Computed values

Sr5Ca3Si4 (Pm); HSE06 hybrid DFT; calculated smallest direct gap 0.83 eV; calculated electronic band gap E_g with SOC included 0.83 eV